DFT results

At the DFT-r2SCAN level, a neutral arsenic antisite on the phosphorus site (As_{P}) (site 1 of 6) in ordered In0.875Ga0.125P0.75As0.25 [#6] (32-atom supercell) shows an average nearest-neighbor outward relaxation at the defect site of 0.051 Å and a max. displacement of host atoms of 0.057 Å.
According to DFT-r2SCAN, a neutral Hf vacancy in Hf3Zr3TaN8 [R-3m] (30-atom cell) has an average nearest-neighbor outward relaxation at the defect site of 0.119 Å and a max. displacement of host atoms of 0.136 Å.
At the DFT-r2SCAN level, a neutral Al vacancy (2-fold site) in SrNi2Al9 [P6/mmm] (24-atom cell) shows an average nearest-neighbor outward relaxation at the defect site of 0.003 Å and a max. displacement of host atoms of 0.068 Å.
At the r2SCAN+rVV10 level, a neutral W vacancy (site 3 of 3) in W3VS5Se3 [Pm] (24-atom cell) shows an average nearest-neighbor outward relaxation at the defect site of 0.011 Å and a max. displacement of host atoms of 0.487 Å.
According to DFT-r2SCAN, a neutral vacancy on the potassium sublattice (V_{K}) (site 1 of 2) in K2SrThS4 [#10] (48-atom supercell) has an average nearest-neighbor outward relaxation at the defect site of 0.065 Å and a max. displacement of host atoms of 0.113 Å.
According to DFT-r2SCAN, a neutral single vacancy (V_{Ni}) (site 1 of 2) in Ni [#166] (27-atom supercell) has an average nearest-neighbor outward relaxation at the defect site of -0.026 Å and a max. displacement of host atoms of 0.032 Å.
At the DFT-r2SCAN level, a neutral Cu vacancy in Sc2CuAl [P4/mmm] (32-atom cell) shows an average nearest-neighbor outward relaxation at the defect site of -0.030 Å and a max. displacement of host atoms of 0.053 Å.
According to DFT-r2SCAN, a neutral Au-on-Pd antisite (site 2 of 2) in Pd3AuTe8 [C2/m] (36-atom cell) (remark: doubtful: the cell, or its vacuum, may be too small for this result) has an average nearest-neighbor outward relaxation at the defect site of 0.115 Å and a max. displacement of host atoms of 0.307 Å.